Computed values

When a surface O atom (bonded to Hf, and to Hf of the adsorbate; accepting an H bond from O; level with the adsorbate-free surface's top heavy atom) beside the adsorbed product of the step O-Hf(NMe2)3* → O-HfH(NMe2)2* + MeN=CH2 (earlier: Hf(NMe2)4 binds at O-H and loses NMe2 as HNMe2) on hydroxylated (-111) face of monoclinic-phase HfO2 bearing 2.3 terminal and 2.3 bridging OH groups per square nanometer (0.76 nm⁻² coverage) is calculated with HSE06 ΔSCF on r2SCAN+rVV10 geometries (remark: its lab check passed, but had no case like this; the product may have lower forms), the O 1s XPS peak position on a binding-energy scale zeroed at the adsorbate-free surface's vacuum level and calibrated with one measured line is 535.12 eV and the XPS chemical shift of O 1s from the substrate component is -0.08 eV.